Simulation summary

Cd₃Se₂Te (space group P3m1, No. 156) was studied in hybrid DFT (HSE06), where its computed bandgap equals 0.96 eV.
ZnAgCa₂ (space group P4/mmm, No. 123) was studied in PET-OMat-S (machine-learned potential), where its Hill-averaged shear modulus GH equals 18.33 GPa, its Young's modulus (Voigt–Reuss–Hill average) equals 46.41 GPa, its elastic stiffness constant C11 equals 59.20 GPa, its elastic stiffness constant C12 equals 16.57 GPa, its elastic stiffness constant C13 equals 23.43 GPa and its elastic stiffness constant C33 equals 51.85 GPa.
Within DFT (PBEsol), AuPtRuV (space group Pmmm, No. 47) (+3% biaxial strain in the (100) plane, other dimensions held) (remark: without LO-TO splitting) is found to have a highest phonon wavenumber at q = 0 (without LO–TO splitting) of 198 cm^-1.
Within DFT (PBEsol), SnCdLi₂Se₂Te₂ (space group C2, No. 5) is found to have a transverse wave speed cT in a polycrystalline solid of 1.541 km/s and a Debye temperature from elastic wave velocities of 168.6 K.
AlGa₃NAs₃ (space group Cm, No. 8) was studied in DFT (PBEsol), where its frequency of the lowest Γ-point optical mode (negative values denote imaginary frequencies) equals 59.09 cm^-1.
PtPdGe (space group P6₃mc, No. 186) was studied in DFT (r2SCAN), where its formation energy equals -0.48 eV/atom.
cubic YbCsCl₃ (+2.4% uniaxial strain along [110], other dimensions held) was studied in SG4, where its frequency of the lowest Γ-point optical mode (negative values denote imaginary frequencies) equals 36.09 cm^-1, its direction-averaged optical dielectric constant equals 2.826 and its directionally averaged long-wavelength refractive index equals 1.681.
PdAg₅ (space group R32, No. 155) was studied in hybrid DFT (HSE06), where its atomic volume equals 17.2 Å^3/atom.